Within r2SCAN meta-GGA, Si solute at the Σ11 (332)/[1-10] symmetrical tilt grain boundary of bcc Mo (one solute atom per 0.93 nm²) (remark: this method missed its lab check) is found to have a lowest segregation energy, referenced to a substitutional site in bulk Mo (negative values favour segregation) of -0.68 eV.